First-principles data

[LAK on r²SCAN geometries] amorphous 2:1:2 indium-gallium-zinc oxide, O atom (bonded to 2 In, 1 Ga and 1 Zn; 2.52 Å from the defect) at interstitial H (charge -1; as H on metal; nearest metals Ga at 1.7 Å, In at 1.8 Å, Zn at 3.0 Å, In at 3.0 Å and Zn at 3.1 Å) (remark: such values missed their lab check; a learned potential made the glass; usually not the lowest form at this charge; includes a lasting rearrangement of the glass): quadrupole coupling C_Q of ¹⁷O = 1.83 MHz
[r2SCAN] amorphous In-Ga-O with In:Ga = 2:1, O atom (bonded to 3 In and 1 Ga; 3.90 Å from the defect) at interstitial H (charge -1; as H on metal; nearest metals In at 1.8 Å, In at 2.0 Å, In at 3.0 Å, In at 3.4 Å and Ga at 3.5 Å) (remark: such values missed their lab check; a learned potential made the glass; usually not the lowest form at this charge; includes a lasting rearrangement of the glass): quadrupole coupling C_Q of ¹⁷O = -3.18 MHz, field-gradient asymmetry η = 0.38
[HSE06 on r²SCAN geometries] amorphous In-Ga-O with In:Ga = 1:2, O atom (bonded to 3 Ga; 3.00 Å from the defect) at interstitial H (charge -1; as H on metal; nearest metals Ga at 1.5 Å, Ga at 1.9 Å, Ga at 2.8 Å, In at 3.0 Å and Ga at 3.1 Å) (remark: such values missed their lab check; a learned potential made the glass; usually not the lowest form at this charge): quadrupole coupling C_Q of ¹⁷O = 4.14 MHz
[HSE06 on r²SCAN geometries] amorphous In-Ga oxide (In:Ga = 1:5), O atom (bonded to 1 In and 2 Ga at 1.84 to 2.23 Å), defect-free, quenched sample 8 (remark: such values missed their lab check; a learned potential made the glass): quadrupole coupling C_Q of ¹⁷O = 6.56 MHz
[r2SCAN] amorphous 3:2:1 indium-gallium-zinc oxide, O atom (bonded to 2 In and 1 Ga; to 3 In and 1 Ga without the defect; 3.02 Å from the defect) at an O vacancy holding one H (charge -1; as H on metal; the missing O was bonded to 4 In; nearest metals In at 1.9 Å, In at 2.1 Å, In at 2.4 Å, In at 2.9 Å and Ga at 3.5 Å) (remark: such values missed their lab check; a learned potential made the glass; it may ionize in a larger cell; metals trap two of the electrons, and in HSE06 such forms are almost never as stable as charge +1): quadrupole coupling C_Q of ¹⁷O = 2.70 MHz, field-gradient asymmetry η = 0.70
[LAK on r²SCAN geometries] low-density a-InGaZnO4 (ρ = 5.24 g/cm³), O atom (bonded to 2 In and 2 Zn; 2.87 Å from the defect) at an O vacancy holding one H (charge -1; as H on metal; the missing O was bonded to 2 In and 1 Zn; nearest metals In at 1.5 Å, In at 1.8 Å, Zn at 2.1 Å, Ga at 3.3 Å and Zn at 3.5 Å) (remark: such values missed their lab check; a learned potential made the glass; it may ionize in a larger cell; metals trap two of the electrons, and in HSE06 such forms are almost never as stable as charge +1): quadrupole coupling C_Q of ¹⁷O = -1.24 MHz
[LAK on r²SCAN geometries] amorphous 1:3:2 indium-gallium-zinc oxide, O atom (bonded to 3 Ga; to 3 Ga and 1 Zn without the defect; 2.28 Å from the defect) at an O vacancy (charge 0; the missing O was bonded to 1 In, 2 Ga and 1 Zn; nearest metals In at 1.6 Å, Ga at 2.0 Å, Zn at 2.1 Å, Ga at 2.2 Å and Zn at 3.6 Å) (remark: such values missed their lab check; a learned potential made the glass): quadrupole coupling C_Q of ¹⁷O = 3.64 MHz
[r2SCAN] amorphous In-Zn-O with In:Zn = 1:2, O atom (bonded to 4 Zn; 3.06 Å from the defect) at an O vacancy holding two H (charge 0; as two H on metals; the missing O was bonded to 1 In and 3 Zn; nearest metals Zn at 1.9 Å, Zn at 2.0 Å, In at 2.1 Å, Zn at 2.7 Å and Zn at 2.9 Å) (remark: such values missed their lab check; a learned potential made the glass): quadrupole coupling C_Q of ¹⁷O = -2.70 MHz, field-gradient asymmetry η = 0.73
[r2SCAN] amorphous Ga-Zn-O with Ga:Zn = 1:5, O atom (bonded to 3 Ga; 3.53 Å from the defect) at interstitial H (charge -1; as a hydroxyl; nearest metals Ga at 2.3 Å, Zn at 2.6 Å, Zn at 2.7 Å, Ga at 2.7 Å and Ga at 3.4 Å) (remark: such values missed their lab check; a learned potential made the glass; metals trap two of the electrons, and in HSE06 such forms are almost never as stable as charge +1): quadrupole coupling C_Q of ¹⁷O = 5.08 MHz, field-gradient asymmetry η = 0.60
[HSE06 on r²SCAN geometries] amorphous In2O3, O atom (bonded to 4 In; 3.10 Å from the defect) at an O vacancy holding one H (charge +1; as H on metal; the missing O was bonded to 4 In; nearest metals In at 2.0 Å, In at 2.4 Å, In at 2.5 Å, In at 2.6 Å and In at 3.4 Å) (remark: such values missed their lab check; a learned potential made the glass): quadrupole coupling C_Q of ¹⁷O = -1.84 MHz
[LAK on r²SCAN geometries] amorphous Ga-Zn oxide (Ga:Zn = 1:2), O atom (bonded to 2 Ga and 1 Zn; to 3 Ga without the defect; 1.51 Å from the defect) at an O vacancy (charge +2; the missing O was bonded to 1 Ga and 2 Zn; nearest metals Zn at 1.8 Å, Ga at 1.9 Å, Zn at 2.2 Å, Ga at 3.1 Å and Zn at 3.4 Å) (remark: such values missed their lab check; a learned potential made the glass; includes a lasting rearrangement of the glass): quadrupole coupling C_Q of ¹⁷O = 5.52 MHz
[LAK on r²SCAN geometries] amorphous In-Zn oxide (In:Zn = 5:1), O atom (bonded to 4 In; 3.07 Å from the defect) at interstitial H (charge -1; as H on metal; nearest metals In at 1.9 Å, In at 1.9 Å, In at 3.1 Å, In at 3.3 Å and Zn at 3.4 Å) (remark: such values missed their lab check; a learned potential made the glass; usually not the lowest form at this charge): quadrupole coupling C_Q of ¹⁷O = 1.85 MHz
[HSE06 on r²SCAN geometries] amorphous Ga-Zn oxide (Ga:Zn = 1:1), O atom (bonded to 2 Ga and 2 Zn at 1.83 to 2.33 Å), defect-free, quenched sample 6 (remark: such values missed their lab check; a learned potential made the glass; the sign means little, as η is near 1): quadrupole coupling C_Q of ¹⁷O = -3.11 MHz
[r2SCAN] amorphous Ga-Zn-O with Ga:Zn = 5:1, O atom (bonded to 3 Ga at 1.83 to 1.95 Å) (the highest in coupling of 3 such), non-defective cell, melt-quench realization 4 (remark: such values missed their lab check; a learned potential made the glass): quadrupole coupling C_Q of ¹⁷O = 5.41 MHz, field-gradient asymmetry η = 0.45
[HSE06 on r²SCAN geometries] amorphous Ga2O3, O atom (bonded to 3 Ga at 1.83 to 2.01 Å) (the 5th highest in coupling of 5 such), defect-free, quenched sample 6 (remark: such values missed their lab check; a learned potential made the glass): quadrupole coupling C_Q of ¹⁷O = 4.73 MHz
[HSE06 on r²SCAN geometries] amorphous Ga-Zn-O with Ga:Zn = 2:1, O atom (bonded to 2 Ga and 2 Zn; 2.98 Å from the defect) at an O vacancy (charge +2; the missing O was bonded to 3 Ga; nearest metals Ga at 2.1 Å, Ga at 2.1 Å, Ga at 2.6 Å, Ga at 2.8 Å and Zn at 2.9 Å) (remark: such values missed their lab check; a learned potential made the glass): quadrupole coupling C_Q of ¹⁷O = 2.47 MHz